DFT results

- LaPd3Rh4O12 (space group Im-3, no. 204): r2SCAN Im ε_inter at ħω = 0.5 eV 27, Im ε_inter at ħω = 0.75 eV 15, Im ε_inter at ħω = 1 eV 4.0, Im ε_inter at ħω = 1.25 eV 2.3, Im ε_inter at ħω = 1.5 eV 5.2, Im ε_inter at ħω = 2 eV 7.8
- Y2OS (space group P4/nmm, no. 129): r2SCAN Im ε_inter at ħω = 3 eV 3.7, Im ε_inter at ħω = 5 eV 2.6